Calculated properties

crystal; case; functional; remark; Ni 2p3/2 BE shift from the substrate signal [eV]
pristine NiSi(010) in the Pnma setting with b as the smallest lattice parameter; "surface Ni atom (bonded to 4 Si, and to P of the adsorbate; 0.2 Å above the adsorbate-free surface's top heavy atom) beside intact adsorbed PH3, adsorption density 0.89 nm⁻²"; PBEsol ΔSCF on r²SCAN+rVV10 geometries; "its lab check passed, but had no case like this; the thin slab distorts; the surface is metastable, as it has a lower form; at best metastable, as a reacted form is lower"; -0.38